ordered ZnSe0.125Te0.875 in Pmm2, #25 was studied in mBJ (remark: doubtful), where its extinction coefficient at 589 nm equals 0.001 and its extinction coefficient at 193 nm equals 2.249.
Within r2SCAN+rVV10, Pb replacing Bi in Ag1 Bi1 F4 in I41md, #109 (substitution level 1/4) is found to have a ΔE_sub of 0.9 eV.
Within BLYP, the (11-20) C2 Nb1 Sc1 surface in P63/mmc, #194 (film thickness 6.4 Å) is found to have an electron work function of 2.8 eV.
Within DFT (PBEsol), the (11-20) surface of Mo2GaC in R3m (9.0 Å film) is found to have an electronic density of states near the Fermi level (within about 0.2 eV) of 0.770 states/eV per atom.
vacancy-ordered double perovskite Rb2ZrCl6 was studied in BEEF-vdW (remark: doubtful: it includes the strain energy of another functional's geometry), where its formation energy equals -2.1 eV per atom.
the (11-20) Pd1 Sr2 Zn1 surface in R3m, #160 (film thickness 8.8 Å) was studied in SevenNet-0 (machine-learned potential), where its E_surf equals 0.4 J/m².
Cl replacing O in Ba1 Cu2 O4 in I41/a, #88 (substitution level 1/16) was studied in hybrid DFT (HSE06) (remark: doubtful: it includes the strain energy of another functional's geometry), where its ΔE_sub equals 0.6 eV.
Within DFT (r2SCAN), the (010) ordered Mg0.5Zn0.5O surface in Pmc21, #26 (film thickness 16.8 Å) is found to have a VBM depth below vacuum of 5.2 eV.
A neutral F vacancy in elpasolite Cs2NaBiF6 in Fm-3m (30-atom cell) was studied in DFT (PBEsol), where its total spin moment ms of the cell equals 1 Bohr magnetons and its highest spin magnetic moment among all atomic sites equals 0.239 Bohr magnetons.
B replacing C (next to 3 Ni and 6 Ti) in C1 Ni1 Ti1 in P-62m, #189 (substitution level 1/9) was studied in PET-OMat-S (machine-learned potential), where its ΔE_sub equals -0.7 eV.
A neutral Au vacancy in Ag1 Au1 S2 in C2/m, #12 (relative to the pure elements, supercell of 36 atoms) was studied in DFT (r2SCAN), where its defect formation energy equals 2.3 eV.
The (100) surface of LaPdGa2Si in Imm2 (12.5 Å film) was studied in r2SCAN+SOC, where its computed band gap equals 0.0 eV.
Within DFT (PBEsol), Mg replacing Sc (next to 9 Ag and 1 Au) in Ag3 Au1 Sc2 in P4mm, #99 (substitution level 1/8) is found to have a ΔE_sub of 0.7 eV.
A neutral Se vacancy (site 3 of 4) in Hf3PtS4Se4 in Cm (24-atom cell) was studied in TASK, where its computed widest gap in the density of states around EF equals 0.403 eV and its computed energy gap between occupied and unoccupied states equals 0.128 eV.
Within DFT (r2SCAN), the (0001) surface of Ta3W in R-3m (5.6 Å film) is found to have an E_surf of 3.2 J/m².
Within optPBE-vdW, Co4 Ga3 Hf1 in P4/mmm, #123 is found to have an electronic density of states near the Fermi level (within about 0.4 eV) of 0.657 states/eV per atom.
Cl2 Mg1 O8 in P21/c, #14 was studied in MS0, where its computed widest gap in the density of states around EF equals 6.744 eV and its computed energy gap between occupied and unoccupied states equals 6.744 eV.
Within DD-RSH-CAM, Sc replacing Ca in orthorhombic CaTiO3 in Pnma, #62 (substitution level 1/8) (remark: doubtful) is found to have a total spin moment ms of the cell of 0.500 Bohr magnetons and a highest spin magnetic moment among all atomic sites of 0.058 Bohr magnetons.
In replacing Al in Al1 V3 in Pm-3n, #223 (substitution level 1/8) was studied in hybrid DFT (HSE06), where its electronic density of states near the Fermi level (within about 0.4 eV) equals 0.946 states/eV per atom.
Neutral H in an interstitial position in Hf3 Nb1 V8 in Cm, #8 (36-site supercell) was studied in DFT (LDA) (remark: doubtful: the cells may differ in a second way, such as a distortion that only some of them made, so their differences needn't come from the stated change), where its electronic density of states near the Fermi level (within about 0.4 eV) equals 1.513 states/eV per atom.
Within DFT (r2SCAN), a neutral Co vacancy in Co1 Cr3 in Pm-3n, #223 (32-atom host supercell, Cr-rich regime) is found to have a defect formation energy of 4.0 eV.
Within DFT (r2SCAN), the (100) surface of MgAgCu2 in I4/mmm (5.8 Å film) is found to have an average nearest-neighbour interatomic distance of 2.626 Å, a slab thickness between the outermost nuclei of 4.148 Å and a shortest interatomic distance d_min of 2.552 Å.
Within SevenNet-l3i5 (machine-learned potential), La4Ni3Pt3Mn2Si8 in C2 is found to have a speed of sound (shear waves, polycrystal) of 2.305 km/s and an elastic Debye temperature θD of 298.0 K.
Within HSE12s, the (110) Cu1 Pd2 Pt1 surface in Cmcm, #63 (film thickness 10.8 Å) is found to have an electron work function of 5.0 eV.
Within DFT (r2SCAN), Au replacing Ag in Ag3 Sn1 in Pm-3m, #221 (substitution level 1/24) (remark: doubtful) is found to have an electronic density of states near the Fermi level (within about 0.4 eV) of 0.275 states/eV per atom.
Within hybrid DFT (HSE06), H replacing O (4-fold site) in O5 Ti4 in I4/m, #87 (substitution level 1/20) is found to have a ΔE_sub of 5.5 eV.
Sn1 Ta1 Ti2 in P4/mmm, #123 was studied in DFT (r2SCAN), where its cell parameter a equals 3.423 Å, its length of lattice vector c equals 6.188 Å, its ρ_calc equals 9.057 g/cm³, its average nearest-neighbour interatomic distance equals 2.851 Å and its shortest interatomic distance d_min equals 2.828 Å.
CoGa2 in Cmcm was studied in DFT (r2SCAN), where its computed band gap equals 0.0 eV.
Within DFT (r2SCAN), the (010) Nb4 Ni1 surface in Fmmm, #69 (film thickness 6.4 Å) is found to have an average nearest-neighbour interatomic distance of 2.690 Å, a slab thickness between the outermost nuclei of 4.459 Å and a shortest interatomic distance d_min of 2.476 Å.
Experiment gives Cd0.75Hg0.25Te (alloy, F-43m) an optical gap of 1.15 eV (film, electrodeposited as x = 0.72, annealed at 300 C with Hg loss, optical absorption). Se replacing Te (next to 2 Cd and 2 Hg) in ordered Cd0.75Hg0.25Te in P-4m2, #115 (12.5% Se doping) was studied in hybrid DFT (HSE06) (remark: doubtful: differences from other cells or methods may come from unequal k-meshes, smearings or other settings), where its computed widest gap in the density of states around EF equals 1.018 eV and its computed energy gap between occupied and unoccupied states equals 1.018 eV.
the (110) In1 Sn2 Zr1 surface in P4/mmm, #123 (film thickness 8.2 Å) was studied in MACE-MPA-0 (machine-learned potential), where its E_surf equals 0.6 J/m².
O8 Ti1 V3 in C222, #21 was studied in DFT (r2SCAN), where its average volume per atom equals 11 Å³/atom.